Computed values

ordered Si$_{0.125}$Ge$_{0.875}$ in P$\bar{4}$m2
functional: DFT-PBEsol
formation enthalpy: 0.01 eV atom⁻¹

Ba4SSe3 in R-3m
functional: MS-B86bl
remark: doubtful: it includes the strain energy of another functional's geometry
formation enthalpy: -2.13 eV atom⁻¹

Cs$_2$Na$_2$HgP$_2$ in R$\bar{3}$m
functional: PET-OMat-S+D3(BJ) (machine-learned potential)
formation enthalpy: -0.29 eV atom⁻¹

In$_2$AlSb$_3$ in Cm
functional: MACE-MPA-0 (machine-learned potential)
formation enthalpy: -0.13 eV atom⁻¹

HfPdAl$_2$ in P4/mmm
functional: SCAN
remark: doubtful: it includes the strain energy of another functional's geometry
formation enthalpy: -0.67 eV atom⁻¹

ScRhPtPd in Pmmm
functional: DFT (LDA)
formation enthalpy: -0.84 eV atom⁻¹

Ti2RhPtIn2 in P-6m2
functional: SevenNet-l3i5 (machine-learned potential)
formation enthalpy: -0.52 eV atom⁻¹

PtNi$_2$Pb in I$\bar{4}$m2
functional: DFT-HSE06
formation enthalpy: 0.01 eV atom⁻¹

AlW$_2$Mo$_5$ in I4/mmm
functional: PET-OMat-S (machine-learned potential)
formation enthalpy: -0.02 eV atom⁻¹

BaInSiF in P4/nmm
functional: DFT-HSE06
formation enthalpy: -1.62 eV atom⁻¹

ScZr2N3 in P-3m1
functional: DFT-r2SCAN
formation enthalpy: -2.05 eV atom⁻¹

MnBiSbO$_6$ in P312
functional: DFT (LDA)
remark: doubtful
formation enthalpy: -1.48 eV atom⁻¹

Hf2MoAu in P4/mmm
functional: DFT (LDA)
formation enthalpy: -0.41 eV atom⁻¹

Mg$_2$PbSiP$_4$ in I$\bar{4}$
functional: DFT-PBEsol
formation enthalpy: -0.25 eV atom⁻¹

TiGe in P6$_3$/mmc
functional: AM05
formation enthalpy: -0.45 eV atom⁻¹

Ti4CP2N in P-3m1
functional: DFT-PBEsol
formation enthalpy: -1.35 eV atom⁻¹

LuTaN$_2$ in P6$_3$/mmc
functional: rev-vdW-DF2
remark: doubtful: it includes the strain energy of another functional's geometry
formation enthalpy: -1.82 eV atom⁻¹

K6Hg3O in C2/m
functional: DFT-PBEsol
formation enthalpy: -0.43 eV atom⁻¹

NiSi in P4/nmm
functional: LAK
formation enthalpy: -0.29 eV atom⁻¹
experiment: NiSi (Pnma): formation enthalpy -83.9 kJ/mol (298 K)

ScPdZnSn in F$\bar{4}$3m
functional: DFT-HSE06
formation enthalpy: -0.65 eV atom⁻¹

molybdenum trioxide (MoO$_3$) in R$\bar{3}$c
functional: vdW-DF
remark: doubtful: it includes the strain energy of another functional's geometry
formation enthalpy: -2.08 eV atom⁻¹
experiment: MoO3 (orthorhombic, Pnma): formation enthalpy -745 kJ/mol, or -1.93 eV/atom (298 K)

ZrInZn$_2$ in I$\bar{4}$m2
functional: WC
formation enthalpy: -0.11 eV atom⁻¹

SrCaMg4Al2Sn2 in Amm2
functional: BEEF-vdW
formation enthalpy: -0.27 eV atom⁻¹

Hf2V2N3 in I4/mmm
functional: DFT-HSE06
remark: doubtful: it includes the strain energy of another functional's geometry
formation enthalpy: -1.28 eV atom⁻¹